Calculated properties

TaZrLaO6 (P-31c)
functional: r²SCAN
remark: without LO-TO splitting
highest Γ-point phonon frequency: 739 cm⁻¹

TaRb2CsSe4 (I-42m)
functional: r²SCAN
remark: without LO-TO splitting
highest Γ-point phonon frequency: 269 cm⁻¹

HfNb2N (P4/nmm), +2% biaxial strain in the (001) plane
functional: GGA-PBEsol
remark: without LO-TO splitting
highest Γ-point phonon frequency: 578 cm⁻¹

Tl3IBr2 (Immm)
functional: BEEF-vdW
remark: without LO-TO splitting
highest Γ-point phonon frequency: 72 cm⁻¹

cotunnite-type ZrO2 (Pnma)
functional: GGA-PBEsol
remark: without LO-TO splitting
highest Γ-point phonon frequency: 679 cm⁻¹
observed: ZrO2 (monoclinic, P21/c): highest zone-centre phonon 757 cm⁻¹ (highest Raman-active mode, Raman spectroscopy)

NiTaHf2 (P4/mmm)
functional: r²SCAN
remark: without LO-TO splitting
highest Γ-point phonon frequency: 171 cm⁻¹

hcp indium
functional: r²SCAN
remark: without LO-TO splitting
highest Γ-point phonon frequency: 103 cm⁻¹

ordered ZnS0.25Se0.75 (P3m1), under 3 GPa
functional: HSE
remark: without LO-TO splitting
highest Γ-point phonon frequency: 331 cm⁻¹

PbZnAg2Te4 (I-42m), under 4 GPa
functional: DFT-LDA
remark: without LO-TO splitting
highest Γ-point phonon frequency: 218 cm⁻¹

BiYO2S (P3m1)
functional: MACE-MPA-0+D3(BJ) (machine-learned potential)
remark: without LO-TO splitting
highest Γ-point phonon frequency: 449 cm⁻¹

Y2C3N6 (C2/m), (001) plane strained biaxially by +2.4%, remaining dimensions unchanged
functional: r²SCAN
remark: without LO-TO splitting
highest Γ-point phonon frequency: 2077 cm⁻¹

AlGa2BP4 (P-42m)
functional: GGA-PBEsol
remark: without LO-TO splitting
highest Γ-point phonon frequency: 590 cm⁻¹